## the reaction Ru(chd)(CO)3* → Ru(CO)3* + chd* on Ru/Si-terminated CsCl-type RuSi(110), chd: 1,3-cyclohexadiene
harmonic transition-state theory on optB88-vdW//rev-vdW-DF2 results
remark: the same calculation in rev-vdW-DF2 missed its lab check on barriers; the path may rise further; only an estimate, as no saddle converged
200 °C forward rate constant, log10(k/s⁻¹): 8.8
300 °C forward rate constant, log10(k/s⁻¹): 9.4
400 °C forward rate constant, log10(k/s⁻¹): 9.8
log10 of the reverse rate constant in s⁻¹ at 300 °C, per site at unit coverages: -5.5
log10 of the probability of reaction per surface impingement from the gas at 300 °C: -2.0

## InGaZnO4 (amorphous, low density, 5.53 g/cm³), In atom (neighbours O at 2.07, 2.08, 2.09, 2.23, 2.27 and 2.49 Å; nearest metal Zn at 3.05 Å; 4.7 Å from the defect) at an O vacancy (charge +1; the missing O was bonded to 1 In, 1 Ga and 2 Zn; nearest metals Ga at 1.8 Å, Zn at 2.0 Å, In at 2.3 Å, Zn at 2.6 Å and Ga at 3.5 Å)
LAK on r²SCAN geometries results
remark: a learned potential made the glass; this form is never the stable one in HSE06
l = 0 component of the spin population in the atom's PAW augmentation sphere: 0.003 electrons
α minus β p-electron population in the atom's PAW sphere: 0.002 electrons
on-site d spin population (PAW sphere): 0.001 electrons